Computed values

Rb2MgSnTe4 [I-42m, no. 121] by r2SCAN+rVV10 => n(Rb 4p) per atom summed over filled states 6.0, VBM-referenced center of mass of the occupied Rb 4p partial DOS -10.84 eV, n(Sn 5s) per atom summed over filled states 1.4, VBM-referenced center of mass of the occupied Sn 5s partial DOS -7.36 eV, n(Sn 5p) per atom summed over filled states 2.3, n(Te 5s) per atom summed over filled states 1.8
Cs4Re6(CN)4S9 [P-1, no. 2] by r2SCAN+rVV10 => n(N 2p) per atom summed over filled states 3.6, VBM-referenced center of mass of the occupied N 2p partial DOS -4.15 eV, n(S 3p) per atom summed over filled states 4.5, VBM-referenced center of mass of the occupied S 3p partial DOS -3.47 eV
Au2GaAl6 [Immm, no. 71] by DFT-r2SCAN => n(Au 5d) per atom summed over filled states 9.5, centre of gravity of the occupied Au 5d states with respect to the Fermi energy -6.64 eV, n(Ga 4s) per atom summed over filled states 1.0, centre of gravity of the occupied Ga 4s states with respect to the Fermi energy -7.63 eV, n(Ga 4p) per atom summed over filled states 2.7, centre of gravity of the occupied Ga 4p states with respect to the Fermi energy -3.89 eV
Sr2RhPdGa4 [Amm2, no. 38] by DFT-r2SCAN => n(Rh 4d) per atom summed over filled states 8.5, centre of gravity of the occupied Rh 4d states with respect to the Fermi energy -2.44 eV, n(Pd 4d) per atom summed over filled states 9.3, centre of gravity of the occupied Pd 4d states with respect to the Fermi energy -3.55 eV, n(Ga 4s) per atom summed over filled states 1.2, centre of gravity of the occupied Ga 4s states with respect to the Fermi energy -6.33 eV
Rb3CeU2S6 [C2/m] by r2SCAN+rVV10 => n(Rb 4p) per atom summed over filled states 6.0, VBM-referenced center of mass of the occupied Rb 4p partial DOS -12.38 eV, n(Ce 5d) per atom summed over filled states 1.7, n(Ce 4f) per atom summed over filled states 1.2, VBM-referenced center of mass of the occupied Ce 4f partial DOS -0.50 eV, n(U 6d) per atom summed over filled states 2.0
Ca3GaSi3 [Imm2, no. 44] by DFT-r2SCAN => n(Ga 4s) per atom summed over filled states 1.2, centre of gravity of the occupied Ga 4s states with respect to the Fermi energy -7.57 eV, n(Ga 4p) per atom summed over filled states 2.7, centre of gravity of the occupied Ga 4p states with respect to the Fermi energy -3.54 eV, n(Si 3p) per atom summed over filled states 3.5, centre of gravity of the occupied Si 3p states with respect to the Fermi energy -3.04 eV
C16H24MgN2O8 [P-1] by r2SCAN+rVV10 => n(O 2p) per atom summed over filled states 4.8, VBM-referenced center of mass of the occupied O 2p partial DOS -2.90 eV
Sc2Cr4Ge5 [Ibam] by DFT-r2SCAN => n(Sc 3d) per atom summed over filled states 2.0, centre of gravity of the occupied Sc 3d states with respect to the Fermi energy -2.27 eV, n(Cr 3d) per atom summed over filled states 5.1, centre of gravity of the occupied Cr 3d states with respect to the Fermi energy -2.24 eV, n(Ge 4s) per atom summed over filled states 1.4, centre of gravity of the occupied Ge 4s states with respect to the Fermi energy -9.21 eV
Sn3SbSe6 [P2_1/m, no. 11] by r2SCAN+rVV10 => n(Sn 5s) per atom summed over filled states 1.6, centre of gravity of the occupied Sn 5s states with respect to the Fermi energy -6.88 eV, n(Sn 5p) per atom summed over filled states 1.9, n(Sb 5s) per atom summed over filled states 1.9, centre of gravity of the occupied Sb 5s states with respect to the Fermi energy -8.82 eV, n(Sb 5p) per atom summed over filled states 2.4
Y5AgGa4 [P4/mmm, no. 123] by DFT-r2SCAN => n(Y 4d) per atom summed over filled states 2.1, centre of gravity of the occupied Y 4d states with respect to the Fermi energy -2.20 eV, n(Ag 4d) per atom summed over filled states 9.7, centre of gravity of the occupied Ag 4d states with respect to the Fermi energy -5.17 eV, n(Ga 4s) per atom summed over filled states 1.2, centre of gravity of the occupied Ga 4s states with respect to the Fermi energy -6.50 eV
Sc4SeS2 [R-3m, no. 166] by DFT-r2SCAN => n(Sc 3d) per atom summed over filled states 1.9, centre of gravity of the occupied Sc 3d states with respect to the Fermi energy -2.66 eV, n(Se 4p) per atom summed over filled states 4.8, centre of gravity of the occupied Se 4p states with respect to the Fermi energy -5.01 eV, n(S 3p) per atom summed over filled states 4.7, centre of gravity of the occupied S 3p states with respect to the Fermi energy -5.63 eV
NiRhCu3 [Cc] by DFT-r2SCAN => n(Ni 3d) per atom summed over filled states 8.9, centre of gravity of the occupied Ni 3d states with respect to the Fermi energy -1.73 eV, n(Rh 4d) per atom summed over filled states 8.4, centre of gravity of the occupied Rh 4d states with respect to the Fermi energy -2.85 eV, n(Cu 3d) per atom summed over filled states 9.8, centre of gravity of the occupied Cu 3d states with respect to the Fermi energy -2.84 eV
CdAs2O6 [P-31m, no. 162] by DFT-r2SCAN => n(Cd 4d) per atom summed over filled states 9.9, VBM-referenced center of mass of the occupied Cd 4d partial DOS -5.46 eV, n(As 4s) per atom summed over filled states 0.7, VBM-referenced center of mass of the occupied As 4s partial DOS -9.36 eV, n(As 4p) per atom summed over filled states 1.2, VBM-referenced center of mass of the occupied As 4p partial DOS -5.17 eV
Sr2PdBi3 [Pmm2, no. 25] by r2SCAN+rVV10 => n(Pd 4d) per atom summed over filled states 9.5, centre of gravity of the occupied Pd 4d states with respect to the Fermi energy -2.66 eV, n(Bi 6s) per atom summed over filled states 1.8, centre of gravity of the occupied Bi 6s states with respect to the Fermi energy -10.78 eV, n(Bi 6p) per atom summed over filled states 3.9, centre of gravity of the occupied Bi 6p states with respect to the Fermi energy -2.30 eV
Ba3Ni(CN)3 [P6_3/m, no. 176] by DFT-r2SCAN => n(N 2p) per atom summed over filled states 3.9, centre of gravity of the occupied N 2p states with respect to the Fermi energy -6.40 eV
LaSc3Au2 [Pmc21] by DFT-r2SCAN => n(La 5d) per atom summed over filled states 2.6, centre of gravity of the occupied La 5d states with respect to the Fermi energy -1.75 eV, n(La 4f) per atom summed over filled states 0.1, centre of gravity of the occupied La 4f states with respect to the Fermi energy -1.68 eV, n(Sc 3d) per atom summed over filled states 1.8, centre of gravity of the occupied Sc 3d states with respect to the Fermi energy -1.54 eV
Na5CrBr8 [Cmmm, no. 65] by r2SCAN+U+rVV10 => n(Cr 3d) per atom summed over filled states 4.5, VBM-referenced center of mass of the occupied Cr 3d partial DOS -1.88 eV, n(Br 4p) per atom summed over filled states 5.6, VBM-referenced center of mass of the occupied Br 4p partial DOS -1.16 eV
Cu2Au3Ga [Cmmm] by DFT-r2SCAN => n(Cu 3d) per atom summed over filled states 9.8, centre of gravity of the occupied Cu 3d states with respect to the Fermi energy -2.57 eV, n(Au 5d) per atom summed over filled states 9.7, centre of gravity of the occupied Au 5d states with respect to the Fermi energy -5.04 eV, n(Ga 4s) per atom summed over filled states 1.3, centre of gravity of the occupied Ga 4s states with respect to the Fermi energy -7.05 eV
MgTaVO6 [P4_2nm, no. 102] by DFT-r2SCAN => n(Ta 5d) per atom summed over filled states 2.3, VBM-referenced center of mass of the occupied Ta 5d partial DOS -4.25 eV, n(V 3d) per atom summed over filled states 2.8, VBM-referenced center of mass of the occupied V 3d partial DOS -4.22 eV, n(O 2p) per atom summed over filled states 4.9, VBM-referenced center of mass of the occupied O 2p partial DOS -2.91 eV
Rb3IBrF [C2/m, no. 12] by r2SCAN+rVV10 => n(Rb 4p) per atom summed over filled states 6.0, VBM-referenced center of mass of the occupied Rb 4p partial DOS -8.97 eV, n(I 5p) per atom summed over filled states 5.7, VBM-referenced center of mass of the occupied I 5p partial DOS -0.26 eV, n(Br 4p) per atom summed over filled states 5.8, VBM-referenced center of mass of the occupied Br 4p partial DOS -0.84 eV
Ni5IrGe2 [Pbam, no. 55] by DFT-r2SCAN => n(Ge 4p) per atom summed over filled states 3.0, centre of gravity of the occupied Ge 4p states with respect to the Fermi energy -5.11 eV
ScPt5Zn4 [P4/mmm] by DFT-r2SCAN => n(Sc 3d) per atom summed over filled states 1.9, centre of gravity of the occupied Sc 3d states with respect to the Fermi energy -3.10 eV, n(Pt 5d) per atom summed over filled states 9.2, centre of gravity of the occupied Pt 5d states with respect to the Fermi energy -3.65 eV, n(Zn 3d) per atom summed over filled states 10, centre of gravity of the occupied Zn 3d states with respect to the Fermi energy -7.53 eV
Sn2SiS4 [P2_1/m, no. 11] by r2SCAN+rVV10 => n(Sn 5s) per atom summed over filled states 1.9, VBM-referenced center of mass of the occupied Sn 5s partial DOS -5.11 eV, n(Sn 5p) per atom summed over filled states 1.6, n(Si 3p) per atom summed over filled states 2.2, n(S 3p) per atom summed over filled states 4.6, VBM-referenced center of mass of the occupied S 3p partial DOS -2.67 eV
YScIn [P63/mmc] by DFT-r2SCAN => n(Y 4d) per atom summed over filled states 2.1, centre of gravity of the occupied Y 4d states with respect to the Fermi energy -1.44 eV, n(Sc 3d) per atom summed over filled states 1.7, centre of gravity of the occupied Sc 3d states with respect to the Fermi energy -1.19 eV, n(In 5s) per atom summed over filled states 1.2, centre of gravity of the occupied In 5s states with respect to the Fermi energy -5.78 eV